Formula; Space group; Method; Formation energy per atom [eV atom⁻¹]
Y5ZrAl3Si6; Cmmm; r2SCAN; -0.74